Gd3CuO6 (P-1) / r²SCANh / E_g (r2SCANh): 1.77 eV / E_g,dir − E_g (r2SCANh): 0.34 eV
CoCa2Si2O7 (P-42_1m, No. 113) / r²SCANh / E_g (r2SCANh): 3.80 eV / E_g,dir − E_g (r2SCANh): 0.05 eV
TiCrSbO6 (P4_2nm, No. 102) / r²SCANh / E_g (r2SCANh): 2.84 eV / E_g,dir − E_g (r2SCANh): 0.00 eV
VZnAs2S6 (C2, No. 5) / r²SCANh / E_g (r2SCANh): 1.61 eV / E_g,dir − E_g (r2SCANh): 0.13 eV